DFT results

| crystal | space group | functional | Debye characteristic temperature from elastic data [K] |
|---|---|---|---|
| Nb2TaAl | P4/mmm | WC | 345.2 |